Simulation summary

amorphous Ti0.6Ge0.4O2 on GaN; dielectric-dependent PBE0 (remark: a learned potential made the glass); computed insulator gap 5.924 eV
amorphous Sn0.6Hf0.4O2 on Si; dielectric-dependent PBE0 (remark: a learned potential made the glass; this method failed its lab check); computed insulator gap 4.153 eV
amorphous Y0.6P0.4O1.9 on 4H-SiC; dielectric-dependent PBE0 (remark: a learned potential made the glass); computed insulator gap 7.459 eV
amorphous Ca0.9Al0.1O1.05/GaAs interface; dielectric-dependent PBE0 (remark: a learned potential made the glass; this method failed its lab check); computed insulator gap 5.297 eV
amorphous TixHf1−xO2 (x = 0.8)/GaN interface; dielectric-dependent PBE0 (remark: a learned potential made the glass); computed insulator gap 4.805 eV
amorphous Al0.8Mg0.2O1.4/Ge interface; dielectric-dependent PBE0 (remark: a learned potential made the glass; this method failed its lab check); computed insulator gap 6.982 eV
amorphous AlLuO3 on SiGe; dielectric-dependent PBE0 (remark: a learned potential made the glass; this method failed its lab check); computed insulator gap 6.397 eV
amorphous Y0.6Be0.4O1.3 on 4H-SiC; dielectric-dependent PBE0 (remark: a learned potential made the glass); computed insulator gap 6.346 eV
amorphous Ge0.6Al0.4O1.1N0.47/Si interface; dielectric-dependent PBE0 (remark: a learned potential made the glass; this method failed its lab check); computed insulator gap 5.122 eV
amorphous Mg0.5Zn0.5O0.73N0.18/4H-SiC interface; dielectric-dependent PBE0 (remark: a learned potential made the glass); computed insulator gap 3.026 eV
amorphous P0.7Al0.3O2.2/GaSb interface; dielectric-dependent PBE0 (remark: a learned potential made the glass; this method failed its lab check); computed insulator gap 9.143 eV
amorphous Al0.6Ta0.4O1.38N0.35/GaN interface; dielectric-dependent PBE0 (remark: a learned potential made the glass); computed insulator gap 4.831 eV